## Cl on O's site in amorphous In-Zn oxide (In:Zn = 2:1), at an O site originally bonded to In at 2.11 Å, In at 2.14 Å, In at 2.16 Å, Zn at 2.39 Å
HSE06 results
remark: a learned potential made the glass; not checked against measurements; one site in one model
Fermi level, counted upwards from the conduction band minimum, at which the ion takes two electrons and parts into a neutral O vacancy and a distant ion (charge +1): 0.96 eV

## substitutional F at the O site in a-InGaZnO with In:Ga:Zn = 2:3:1, O site, d(In–O) = 2.05, 2.08, 2.11 Å in the defect-free cell
DD-PBE0 results
remark: a learned potential made the glass; not checked against measurements; one site in one model
Fermi level, counted upwards from the conduction band minimum, at which the ion takes two electrons and parts into a neutral O vacancy and a distant ion (charge +1): 0.05 eV